Calculated properties

Formula  Space group  Method  Shear elastic modulus [GPa]  E-modulus [GPa]
Ta2VO6  P42/mnm  r2SCAN+U  93  243
MgSc2Hf2TiN6  C2/m, monoclinic  r2SCAN meta-GGA  177  423
Cu3Ta7O19  P-1, triclinic  r2SCAN+U  88  234
ReTeS  F-43m  r2SCAN+rVV10  51  128
BaNi3O6  C2/m, monoclinic  r2SCAN meta-GGA  50  131
Nb3Ag  P4/mmm  r2SCAN+rVV10  51  139
RbK3Mg2Sb2  P4mm, tetragonal  r2SCAN meta-GGA  8  19
YBiTe  I4/mmm, tetragonal  r2SCAN+rVV10  36  91